DFT results

We ran PBEsol on HSE06 geometries on F on C's site next to a vacancy of Si in 4H-SiC (space group P63mc) (4H polytype, charge +1, spin 1, on the hexagonal site of Si and the quasi-cubic site of C, about Cs symmetry, nucleus: Si with 4 C at 1.83 to 1.91 Å, 1.83 Å from the atom with the most spin, mean of 2 alike, the lower in isotropic coupling's size of 2 such) (remark: the isotropic part lacks core polarization) and found that its isotropic ²⁹Si hyperfine coupling a is 9.17 MHz and its axial ²⁹Si hyperfine coupling b (A∥ = a + 2b) is -0.29 MHz.